Calculated properties

crystal & space group & case & method & remark & effective mass of electrons [m_0] \\
\hline
C6H6O7 & P212121 & at 2 GPa & TASK & doubtful & 6.20 \\
BaPb$_{3}$O$_{4}$ (barium lead oxide) & Cmmm & - & mBEEF & doubtful & 0.19 \\